First-principles data

transition-state theory on r2SCAN+rVV10 gives the reaction O-H* + TaCl5 → O-TaCl4* + HCl at a full inhibitor layer of (dimethylamino)trimethylsilane (bound by SiMe3(NMe2) + H* → SiC3H9* + C2H7N; 0.7 per nm²) on methylated amorphous SiO2 (a model of SiOCH), with 2.8 Si-CH3 and 1.4 OH per nm² (1.45 nm² cell, gas at 10 Pa) (remark: not checked against measurements; one patch of a glass that a learned potential made; the slab may have a lower form; with estimated vibrations) a log10 of the prefactor of the reaction from the adsorbed state in s⁻¹ (400 °C) of 12.2 and a log10 of the rate constant of the reaction from the adsorbed state in s⁻¹ (400 °C) of -1.7. transition-state theory on r2SCAN+rVV10 gives the reaction Hf(NO3)4 → HfN4O12* (with its ring open) at a full inhibitor layer of butanethiol (bound by BuSH → C4H9S* + ½ H2; 5.7 per nm²), less one molecule per cell, on clean (0001) surface of ruthenium (lateral cell area 1.57 nm², under 10 Pa of gas) (remark: not checked against measurements; from a constrained structure, not a true saddle; the adsorbed precursor is ionized, so this holds only at about one per cell; the inhibitors move aside, over an unknown barrier; the top may be a constrained point on the way into the layer; with estimated vibrations) a log10 of the prefactor of the reaction from the adsorbed state in s⁻¹ (250 °C) of 12.3 and a log10 of the rate constant of the reaction from the adsorbed state in s⁻¹ (250 °C) of 12.8. transition-state theory on r2SCAN+rVV10 predicts that the reaction aniline → NHPh* + H* (by N-H scission, with the H going to the surface's O) on (110)-oriented W with a (2×1) superstructure of O in threefold hollows (one O per two surface W atoms) (lateral cell area 1.13 nm², under 10 Pa of gas) (remark: this method missed its lab check on sticking probabilities; with estimated vibrations) has a log10 of the prefactor of the reaction from the adsorbed state in s⁻¹ (250 °C) of 12.6 and a log10 of the rate constant of the reaction from the adsorbed state in s⁻¹ (250 °C) of 5.2.